DFT results

HSE run on SrLaAgSTe2 (space group Cmcm) finished: calculated energy band gap = 1.60 eV
mTASK run on AgSn (space group I4/m), (110) surface, 22.5 Å film finished: DOS within ~0.2 eV of E_F = 0.298 states/eV per atom
MACE-MPA-0 (machine-learned potential) run on Ti6MoCo5 (space group Cmmm), (010) surface, 18.8 Å film finished: surface energy γ = 2.07 J/m2
vdW-DF3-opt1 run on Ta5Mo4Co (space group P4/mmm), (110) surface, film thickness 9.0 Å finished: calculated energy band gap = 0.00 eV